## trigonal AgCuTiF8 (space group P3m1)
HSE12s results
magnetic moment: 0.14 μB/atom

## tetragonal NiAsO4 (space group I4_1md)
HSE06 results
magnetic moment: 0.17 μB/atom

## MnCoZn2 (space group I4/mmm)
PBEsol+SOC results
magnetic moment: 1.14 μB/atom

## tetragonal Cu2PrGe2 (space group I4/mmm)
r2SCAN results
magnetic moment: 0.46 μB/atom

## α-TeVO4, (001) surface plane, 18.1 Å film
r2SCAN+rVV10 results
magnetic moment: 0.17 μB/atom

## MnPdO4 (space group C2/m)
rVV10 results
remark: not the ground state
magnetic moment: 0.50 μB/atom

## trigonal MnTiBa2Se6 (space group P-3m1)
HSE06 results
remark: not the ground state
magnetic moment: 0.30 μB/atom

## xenotime-type HoAsO4
HSE06 results
magnetic moment: 0.67 μB/atom

## NiBa2F6, (0001) film, about 9 Å thick (on the ordered crystal's own axes), with Ca for the outermost Ba
HSE06 results
magnetic moment: 0.22 μB/atom

## tetragonal NiPt2 (space group I4/mmm), (100) surface plane, 8.1 Å film
r2SCAN results
magnetic moment: 0.60 μB/atom

## cubic Co8Mn4V3Ta (space group Pm-3m)
PBEsol results
magnetic moment: 1.43 μB/atom

## AgCo2NiF8 (space group Cmmm), (010) surface, 10.2 Å film
r2SCAN+rVV10 results
remark: not the ground state
magnetic moment: 0.75 μB/atom

## Fe4Ge, (110) film, about 9 Å thick, with Os for the outermost Fe
PBEsol results
magnetic moment: 1.28 μB/atom

## monoclinic Pt4VS3Se7 (space group Cm), sheet, 2 layers
HSE06+D3(BJ) results
magnetic moment: 0.07 μB/atom

## ErMn2Si2 (space group I4/mmm), (100) surface, 3.8 Å film
r2SCAN results
magnetic moment: 1.94 μB/atom

## Co4Ni5 (space group I4/mmm), (001) surface, 3.5 Å film
HSE06 results
remark: doubtful: the run may have ended in a false, metastable or unconverged electronic or spin state
magnetic moment: 1.47 μB/atom

## tetragonal NiPt5Fe4 (space group P4/mmm), (101) surface plane, 10.6 Å film
r2SCAN results
magnetic moment: 1.60 μB/atom

## MnRu3In4Sn4 (space group P4)
r2SCAN results
magnetic moment: 0.24 μB/atom

## hexagonal AmCl3 (space group P6_3/m)
PBEsol results
magnetic moment: 1.50 μB/atom

## orthorhombic Cu2Ni5Ir (space group Immm)
v2-sregTM results
magnetic moment: 0.22 μB/atom

## tetragonal Ru4CuCo2Pt (space group P4mm)
PBEsol results
magnetic moment: 0.27 μB/atom

## orthorhombic Ni5Si (space group Pmmn), (001) surface plane, 9.8 Å film
WC results
magnetic moment: 0.16 μB/atom

## orthorhombic PuSb2 (space group Cmce)
PBEsol results
magnetic moment: 1.68 μB/atom

## tetragonal Co8Fe (space group I4/mmm), (100) surface plane, 14.8 Å film
HSE06 results
remark: doubtful: the run may have ended in a false, metastable or unconverged electronic or spin state
magnetic moment: 2.04 μB/atom